{"formula": "thermal ALD of MoSi2 on Si-terminated hexagonal MoSi2(10-11) from MoH2Cp2, then SiH3N(CH3)2", "case": "doses: 10 Pa for 2 s then 100 Pa for 10 s, with 5 s purges", "xc": "a mean-field microkinetic model on rev-vdW-DF2 (worse than guessing on published processes)", "remark": "this model missed its lab check; growth from the precursor alone may be false; the model has no sink for the precursor's carbon, so any that stays limits growth; saturation is unsure, as dense layers rebuild the surface; no growth of MoSi2, with solid C favoured; that may be false, as this functional puts deposition too far uphill", "net Mo growth per cycle at 200 °C [atoms/nm²]": 0.00, "net Si growth per cycle at 200 °C [atoms/nm²]": 0.00, "net Mo growth per cycle at 300 °C [atoms/nm²]": 0.00, "net Si growth per cycle at 300 °C [atoms/nm²]": 0.00, "net Mo growth per cycle at 400 °C [atoms/nm²]": 0.00, "net Si growth per cycle at 400 °C [atoms/nm²]": 0.00}
{"formula": "non-crystalline HfO₂ layer over a non-crystalline SiO₂ underlayer", "case": "O vacancy with added H (charge +3; 0.9 Å into the amorphous HfO2 from the interface; nearest its centre are H at 0.0 Å, O at 1.0 Å and O at 2.3 Å) in a stack", "xc": "PBEsol on HSE06 geometries", "remark": "atoms' shifts narrowly missed their lab check; one small model of the interface; includes a wider rearrangement of the stack; atoms move off their sites; the passivant doesn't stay bonded at the defect", "defect-induced initial-state O 1s CLS of a single atom at 1.0 Å from the centre of the defect [eV]": 1.30, "defect-induced initial-state O 1s CLS of a single atom at 2.3 Å from the centre of the defect [eV]": 0.81, "defect-induced initial-state Hf 4f CLS of a single atom at 2.7 Å from the centre of the defect [eV]": 0.68, "defect-induced initial-state Hf 4f CLS of a single atom at 2.8 Å from the centre of the defect [eV]": 0.36, "defect-induced initial-state O 1s CLS of a single atom at 2.8 Å from the centre of the defect [eV]": 0.49, "defect-induced initial-state Hf 4f CLS of a single atom at 2.9 Å from the centre of the defect [eV]": 0.54}
{"formula": "reaction Al(CH3CH(CH2)CH3)2Cl* → Al(CH3CH(CH2)CH3)Cl* + CH3CH(CH2)CH3* on Al-terminated D023-ZrAl3(110)", "xc": "harmonic transition-state theory on optB88-vdW//rev-vdW-DF2", "remark": "the same calculation in rev-vdW-DF2 missed its lab check on barriers; no saddle, as the path falls straight to the products", "log₁₀ of the forward rate constant kf (s⁻¹) at 200 °C": 13.0, "log₁₀ of the forward rate constant kf (s⁻¹) at 300 °C": 13.1, "log₁₀ of the forward rate constant kf (s⁻¹) at 400 °C": 13.0, "300 °C reverse rate constant per site at unit coverages, log10(k/s⁻¹)": 9.7, "log10 γ at 300 °C, γ = reaction probability per gas-surface collision": 0.0}
{"formula": "C substituting for Si at the Σ3 (111)[1-10] symmetric tilt grain boundary in diamond-cubic Si", "case": "substituting on the most compressed Si site, charge 0, one solute atom per 1.16 nm²", "xc": "r²SCAN", "remark": "not checked against measurements", "energy change on moving the solute from a substitutional site in bulk Si to the segregation site [eV]": 0.16}
{"formula": "Co(tmeda)Cl2 adsorbed on Si-terminated CoSi2(111)", "case": "tmeda: tetramethylethylenediamine", "xc": "detailed balance with unit sticking on r²SCAN+rVV10//rev-vdW-DF2", "remark": "the same calculation in rev-vdW-DF2 missed its lab check on binding energies; some starts fell apart, so it may be short-lived", "log10(kd/s⁻¹) for desorption at 200 °C": -4.4, "log10(kd/s⁻¹) for desorption at 300 °C": -0.3, "log10(kd/s⁻¹) for desorption at 400 °C": 2.5}
{"formula": "wurtzite AlN with Mg on 25% of the cation sites and Hf on 25% of the cation sites, with the dopants filling whole columns along c", "case": "stress-free, Al24Mg12Hf12N48 cell, single domain", "xc": "GGA-PBEsol", "remark": "not checked against measurements", "C11 [GPa]": 275, "C12 [GPa]": 144, "C13 [GPa]": 120, "C33 [GPa]": 177, "C44 [GPa]": 100}
{"formula": "beta-gallium oxide", "sg": "C2/m", "case": "nearest-neighbor Li_Ga–Sn_Ga pair, charge 0, spin 1/2, on the Ga site with 6 O at a mean 2.00 Å and the Ga site with 6 O at a mean 2.00 Å, about C1 symmetry, nucleus: Ga with 6 O at 1.93 to 2.05 Å, 2.05 Å from the atom with the most spin", "xc": "PBEsol on HSE06 geometries", "remark": "the isotropic part lacks core polarization", "⁶⁹Ga isotropic hyperfine coupling [MHz]": -46.4, "axial hyperfine coupling constant b of ⁶⁹Ga (with A∥ = a + 2b) [MHz]": -0.53}
{"formula": "hexagonal ruthenium (Ru)", "sg": "P6₃/mmc", "case": "decohesion at a (0001) layer of niobium atoms substituting for ruthenium, Nb areal density 3.95 nm⁻², i.e. 1 per 4 in-plane primitive cells, uncharged cell, interlayer spacing 2.13 Å at the cut", "xc": "r²SCAN", "rigid decohesion energy at an opening of 2.2 Å [J/m²]": 5.294, "unrelaxed cleavage energy at full separation [J/m²]": 5.817}
{"formula": "a Ge dangling bond (backed by three Ge) with added F near the interface of GeO2 on Ge(001)", "case": "1.5 Å into the Ge from interface 2", "xc": "HSE", "remark": "one site in one model; the site was built around H, so may be tight; a lower structure may be missing; not checked against measurements", "Eb (positive if bound) vs. F_i at a depth of 7.5 Å in Ge, at EF = Ev(Ge) [eV]": 2.11, "Eb (relative to F_i at 7.5 Å depth in Ge, EF = EV + Eg/2 of Ge, positive if bound) [eV]": 1.68, "energy released on capture of an interstitial F atom from 7.5 Å inside the Ge (EC − EF = 0 in Ge) [eV]": 1.01}
{"formula": "SnO₂ glass", "case": "reaction Sn-O + H2O → Sn-OH + H-O of one molecule with one Sn-O bond, for cleavage of one 2.05 Å bond selected for a low transition-state energy, where the attacked Sn has 5 O neighbors and the departing O has 3 Sn neighbors, with angles of 106° and 126° to the bond at that O", "xc": "r²SCAN on r²SCAN+rVV10 geometries", "remark": "barely checked against measurements; a learned potential made the glass; other bonds change too; probably about 0.2 eV too low, to judge by coupled cluster on molecules; the search is unsure in glasses with a metal; next to no barrier is left with zero-point energy; the attacked bond doesn't fully break", "ETS − E(lowest state of the molecule beside the bond) [eV]": 0.03}
{"formula": "amorphous In-Ga oxide (In:Ga = 1:5)", "case": "Ga atom (neighbours O at 1.83, 1.90, 2.12 and 2.23 Å; H at 1.58 Å; nearest metal Ga at 2.86 Å; 1.58 Å from the defect) at an O vacancy holding one H (charge +1; as H on metal; the missing O was bonded to 3 Ga; nearest metals Ga at 2.0 Å, Ga at 2.1 Å, Ga at 2.2 Å, In at 3.5 Å and In at 3.7 Å)", "xc": "r²SCAN", "remark": "such values missed their lab check; a learned potential made the glass", "nuclear quadrupole coupling constant C_Q of ⁷¹Ga [MHz]": 31.1, "EFG asymmetry parameter η": 0.23}
{"formula": "alpha-quartz silica", "sg": "P3₂21", "case": "nearest-neighbor Al_Si–Sn_Si pair, charge 0, C1 symmetry, atom: the defect's Al, with 4 O as neighbours", "xc": "r²SCAN", "Einstein wavenumber ν̃_E in the stiffest direction with the remaining atoms held fixed [cm^-1]": 608, "Einstein wavenumber along the intermediate principal axis (all other atoms fixed) [cm^-1]": 507, "ν̃_E (softest axis, all other atoms fixed) [cm^-1]": 389}
{"formula": "ligand-exchange pathway from Pt(CH₃)₂(CO)₂ + GeH₄ to PtH(CH₃)(CO)₂ + GeH₃CH₃ in the gas phase", "xc": "PW6B95-D3(BJ)//ωB97X-D3(BJ)", "remark": "not checked against measurements", "reaction enthalpy ΔHr (298 K) [kJ mol⁻¹]": -28.2}
{"formula": "missing Si atom close to the Si₂N₂O/Si(001) heterointerface", "case": "Δz = 9.0 Å into Si from interface 2, site with coordination 4 (all Si)", "xc": "r²SCAN", "remark": "one site in one model; the defect moves or rebonds away from this site; a broken-symmetry spin state; the same calculation in HSE06 missed its lab check", "defect level (0/-1) above EV of silicon [eV]": 0.42}
{"formula": "bare AlN(10-10)", "case": "band of the symmetric Si-C stretch of CH3 bonded to Si (mixed with the antisymmetric Al-N stretch of N bonded to three Al and Si; the lower in wavenumber of 2 such; one mode per cell) at the reacting site after the step SiMe3(NMe2) → SiMe3* + NMe2*, 0.9 nm² cell", "xc": "GGA-PBEsol", "remark": "not checked against measurements; the product may have lower forms", "IR band intensity per simulation cell (electric field along the surface normal) [km/mol]": 10}
{"formula": "bare TiN(100)", "case": "one impact of a neutral 50 eV Ar atom, incident along the normal, aimed at a point 0.1 Å from the highest atom, which is N, on a line that passes 0.10 Å from N at the top and 0.10 Å from Ti 2.2 Å below the top, slab at 0 K, depths below the host's highest atom, negative above it", "xc": "r²SCAN molecular dynamics", "remark": "one trajectory, not a mean", "E_kin,proj(t = 26.3 fs) [eV]": 7.29, "E_kin,proj(t = 48.5 fs) [eV]": 0.51, "E_kin,proj(t = 112.3 fs) [eV]": 2.57, "E_kin,proj(t = 143.1 fs) [eV]": 5.29, "E_kin,proj(t = 167.1 fs) [eV]": 6.20, "E_kin,proj(t = 191.2 fs) [eV]": 6.24}